Calculated properties

formula  space group  case  functional  cell volume per atom [Å3/atom]
La3P2S  C2/m  -  HSE06 hybrid DFT  27
antiperovskite Mg3NBi  -  at a pressure of 10 GPa  PET-OMat-S+D3(BJ) (machine-learned potential)  15
ScTiCo4  F-43m  -  SevenNet-0 (machine-learned potential)  13
Lu2S3  P21/m  -  PET-MAD-S 1.6 (machine-learned potential)  24
ordered Mg0.4Zn0.6O  I-4m2  -  DFT (PBEsol)  12
Cd3Zn3S4Se2  P3m1  -  MACE-MPA-0 (machine-learned potential)  24
Mg4Sn3GeN8  P1  -  SOGGA  13
Pd2Ag2Zn  I4/mmm  -  HSE06 hybrid DFT  16